amorphous HfO2 with 6.7 OH per nm², reaction [C4H9S]* + ZrCp(NMe2)3 → NMe2* + [C4H9S]Zr(C5H5)(NMe2)2 (ZrCp(NMe2)3 = (cyclopentadienyl)tris(dimethylamido)zirconium) at a full inhibitor layer of butanethiol (bound by BuSH + OH* → C4H9S* + H2O; 3.3 per nm²), 1.19 nm² cell by optB88-vdW//r2SCAN+rVV10 (remark: not checked against measurements; one patch of a glass that a learned potential made) → reaction energy from the separated reactants to the adsorbed products -0.74 eV, reaction energy from the separated reactants to the separated products 0.36 eV
TiN(100) (clean surface), reaction C8H18O3P* + H2 → OctPO3H2 + H* at a full inhibitor layer of octylphosphonic acid (bound by OctPO3H2 → PC8H18O3* + ½ H2; 5.0 per nm²), in-plane cell area 1.78 nm² by r2SCAN+rVV10 (remark: this method missed its lab check on layers' densities and losses) → reaction energy from the separated reactants to the adsorbed products 1.14 eV, reaction energy from the separated reactants to the separated products 4.43 eV, desorption energy E_des of the gas-phase product 3.30 eV